SevenNet-0 (machine-learned potential) run on V2CdZnO7 (C2, No. 5) (remark: doubtful: the cell and its end members may not have kept one structure) finished: energy of mixing from Cd2V2O7 and Zn2V2O7 in the C2/m structure = 5.347 meV/atom